Calculated properties

## ordered WS$_{0.5}$Se$_{1.5}$ (P2/m, #10), 2D form, 2L
GGA-PBE results
electron affinity: 3.56 eV

## Y2HfSiO7 (Cm), (010) surface, 13.8 Å film
GGA-PBE results
electron affinity: 1.68 eV

## ordered In$_{0.5}$Al$_{0.5}$P$_{0.5}$As$_{0.5}$ (11-20) (R3m, #160), t$_{film}$ = 6.1 Å
GGA-PBE results
electron affinity: 4.72 eV

## Bi$_2$Te$_3$ (R-3m, #166), 2D form, 2L
PBE+D3(BJ) results
electron affinity: 4.40 eV
measured: Bi2Te3 (R-3m): electron affinity 5.2 eV

## Sb$_2$Te$_3$ (Pnma, #62), 2D form, 1L
PBEsol+D3 results
electron affinity: 3.90 eV

## MgSn2O5 (Cmcm), (001) surface, 15.3 Å film
PBE+D3(BJ) results
electron affinity: 5.34 eV

## ilmenite-type MgSnO$_3$ (11-20) (R-3, #148), t$_{film}$ = 10.5 Å
DFT-LDA results
electron affinity: 5.69 eV

## ilmenite NiTiO$_3$ (0001), t$_{film}$ = 4.5 Å
r²SCAN results
remark: not the ground state
electron affinity: 1.92 eV